Simulation summary

## adsorbed AlH2(CH3) on the Al-terminated γ-TiAl(110) surface
RPBE//rev-vdW-DF2 results
remark: the same calculation in rev-vdW-DF2 missed its lab check
adsorption energy, with more negative values meaning stronger binding: -1.50 eV
E_form (ref. Al(s), CH4(g), H2(g)): 0.05 eV

## GaEt3 adsorbed on bare bixbyite In2O3(111), not dissociated, surface concentration 0.56E14 cm-2
r²SCAN+rVV10 results
remark: not checked against measurements
E_ad (negative values indicate attraction to the surface): -1.88 eV

## Si2H6 adsorbed on bare θ-TaN(0001), ending in Ta, coverage 1.12 per nm², intact
rev-vdW-DF2 results
remark: the same calculation in r2SCAN+rVV10 missed its lab check; partly dissociated, with a bond stretched by over 18%; the surface is metastable, as it has a lower form; at best metastable, as a reacted form is lower in r2SCAN+rVV10
E_ad (negative values indicate attraction to the surface): -5.23 eV

## pyridine adsorbed on a free monolayer of WS2, not dissociated, surface concentration 0.72E14 cm-2
r²SCAN+rVV10 in VASP results
remark: not checked against measurements
E_ad (negative values indicate attraction to the surface): -0.48 eV

## SiMe3(NMe2) adsorbed on α-cristobalite SiO2(101) with 4.9 F per nm², not dissociated, surface concentration 0.61E14 cm-2
HSE06-D3//r²SCAN+rVV10 results
remark: not checked against measurements
E_ad (negative values indicate attraction to the surface): -0.49 eV

## NH3 adsorbed on Si(100)-(2×1), with one OH and one H on each dimer, and every OH on the same side of the row, coverage 0.85 per nm², intact
HSE06-D3//r²SCAN+rVV10 results
remark: not checked against measurements
E_ad (negative values indicate attraction to the surface): -0.71 eV

## N2O adsorbed on the Ir (111) facet
rev-vdW-DF2 results
remark: this method missed its lab check
adsorption energy, with more negative values meaning stronger binding: -0.56 eV
E_form (ref. NH3(g), H2O(g), H2(g)): 3.83 eV

## atomic F adsorbed on Mo(110) precovered with 10.7 C per nm², 1.12 nm² cell
rev-vdW-DF2 results
remark: this method missed its lab check on clean surfaces; the surface itself rearranges; the layer rearranges into a lower form than its reference; may include a further rebuilding of the surface
adsorption energy, with more negative values meaning stronger binding: -5.68 eV
adsorption energy penalty vs. the clean surface (positive = weaker binding): -0.49 eV

## adsorbed Cr(CO)6 on bare Ru(0001), not dissociated, surface concentration 0.99E14 cm-2
vdW-DF2 results
remark: the same calculation in r2SCAN+rVV10 missed its lab check; at best metastable, as a reacted form is lower in r2SCAN+rVV10
E_ad (negative values indicate attraction to the surface): -0.57 eV

## adsorbed BCl3 on fluorinated bixbyite-phase Y2O3(111) with a bridging F density of 3.1 nm⁻², not dissociated, surface concentration 0.52E14 cm-2
rev-vdW-DF2//r²SCAN+rVV10 results
remark: not checked against measurements
E_ad (negative values indicate attraction to the surface): -2.69 eV

## CH2CHCHO adsorbed on the Cu (111) facet
rev-vdW-DF2 results
remark: this method missed its lab check
adsorption energy, with more negative values meaning stronger binding: -0.82 eV
E_form (ref. CH4(g), H2O(g), H2(g)): 3.77 eV

## XeF2 adsorbed on Ge(100)-(2×1), with one H on each dimer atom, coverage 0.78 per nm², intact
ωB97M-V//r²SCAN+rVV10 results
remark: not checked against measurements; at best metastable, as a reacted form is lower in r2SCAN+rVV10
E_ad (negative values indicate attraction to the surface): -0.32 eV

## O3 adsorbed at the bare (010) face of α-MoO3, not dissociated, surface concentration 0.77E14 cm-2
rev-vdW-DF2//r²SCAN+rVV10 results
E_ad (negative values indicate attraction to the surface): -0.16 eV

## pyridine adsorbed on fluorinated anatase TiO2(101), with 5.2 terminal F and 5.2 bridging F per nm², not dissociated, surface concentration 0.86E14 cm-2
ωB97M-V//r²SCAN+rVV10 results
remark: not checked against measurements
E_ad (negative values indicate attraction to the surface): -0.77 eV

## H2S/O-terminated TiN(111), the O filling every site of the would-be next N layer, not dissociated, surface concentration 1.08E14 cm-2
RPA@PBEsol//r²SCAN+rVV10 results
remark: not checked against measurements; an idealized termination
E_ad (negative values indicate attraction to the surface): -0.13 eV

## InMe3 adsorbed on hydroxylated monoclinic HfO2(-111), with 2.3 terminal OH and 2.3 bridging OH per nm², coverage 0.76 per nm², intact
rev-vdW-DF2//r²SCAN+rVV10 results
remark: not checked against measurements
E_ad (negative values indicate attraction to the surface): -0.96 eV

## Ti(OiPr)4 adsorbed on bare rutile SnO2(110), not dissociated, surface concentration 0.58E14 cm-2
rev-vdW-DF2//r²SCAN+rVV10 results
remark: not checked against measurements; depends on the slab's thickness
E_ad (negative values indicate attraction to the surface): -2.71 eV

## CH2CCH2* on Si-terminated IrSi(011) (setting with b < a < c)
r²SCAN+rVV10//rev-vdW-DF2 results
remark: the same calculation in rev-vdW-DF2 missed its lab check
adsorption energy, with more negative values meaning stronger binding: -2.34 eV
formation energy ΔE_f with respect to gaseous CH4 and H2: 2.86 eV

## Hf(OMe)4 adsorbed on bare Co(0001), coverage 0.68 per nm², intact
r²SCAN+rVV10 results
remark: this method missed its lab check; counts from the monomer, though the vapour can be largely dimers
E_ad (negative values indicate attraction to the surface): -2.13 eV

## BCl3/β-Si3N4(0001) with 6.0 NH2 and 6.0 NH per nm², not dissociated, surface concentration 0.67E14 cm-2
RPA+rSE@PBEsol//r²SCAN+rVV10 results
remark: not checked against measurements
E_ad (negative values indicate attraction to the surface): -1.59 eV

## Sn(NMe2)4 adsorbed on hydroxylated hexagonal La2O3(0001), with 10.0 OH per nm², coverage 0.83 per nm², intact
r²SCAN+rVV10 results
remark: not checked against measurements; one of several forms of this termination; the surface is metastable, as it has a lower form; a bond of the surface opens
E_ad (negative values indicate attraction to the surface): -1.69 eV

## AlMe3 adsorbed on bare tetragonal SrTiO3(001), TiO2-ended, coverage 0.83 per nm², intact
HSE06-D3//r²SCAN+rVV10 results
remark: not checked against measurements; the real surface's reconstruction is left out; counts from the monomer, though the vapour can be largely dimers; at best metastable, as a reacted form is lower in r2SCAN+rVV10
E_ad (negative values indicate attraction to the surface): -2.68 eV

## Ru(CO)5 adsorbed on Ru/Si-terminated CsCl-type RuSi(110)
rev-vdW-DF2 results
remark: this method missed its lab check
adsorption energy, with more negative values meaning stronger binding: -2.03 eV
formation energy relative to Ru(s), CH4(g), H2O(g) and H2(g): 8.31 eV

## atomic F adsorbed on fluorinated monoclinic ZrO2(-111), with 18.0 F per nm², areal density of adsorbates: 0.75 nm⁻²
r²SCAN+rVV10 results
remark: not checked against measurements; the surface is metastable, as it has a lower form; a bond of the surface opens
E_ad (negative values indicate attraction to the surface): -1.83 eV
adsorption energy E_ads, with ½ E(F2) as the adsorbate reference: -0.97 eV